Simulation summary

α-cristobalite SiO2(101) with 4.9 single silanols per nm², band of the O-H stretch of weakly hydrogen-bonded OH bonded to Si (4 modes per cell) at the reacting site before the step O-H* + MoOCl4 → O-MoOCl3* + HCl, 1.6 nm² cell by r2SCAN+rVV10 (remark: such values missed their lab check in r2SCAN+rVV10; rough for a hydrogen-bonded group) => Morse-corrected vibrational frequency 3498 cm⁻¹
β-Si3N4(0001) with 6.0 NH2 and 6.0 NH per nm², band of the antisymmetric N-H stretch of NH2 bonded to Hf and Si (mixed with the N-H stretch of weakly hydrogen-bonded NH bonded to two Si; one mode per cell) at the reacting site after the step N-H* + Hf(NEtMe)4 → N-Hf(NEtMe)3* + HNEtMe, 1.5 nm² cell by r2SCAN+rVV10 (remark: such values missed their lab check in r2SCAN+rVV10; the product may have lower forms; rough for a hydrogen-bonded group) => Morse-corrected vibrational frequency 3367 cm⁻¹